Computed values

PBE0 run on BaSr3Zr4O12 in P-42m, +0.5% biaxial strain in the (001) plane finished: theoretical band gap = 5.79 eV
DFT-HSE06 run on SSe3Ti2 in P2/m, No. 10 finished: theoretical band gap = 0.34 eV
optB86b-vdW run on Ba3SrGe2O6 in P-3m1 finished: theoretical band gap = 2.29 eV
DFT-HSE06 run on Al2O6ScY in P-3m1, No. 164 finished: theoretical band gap = 5.67 eV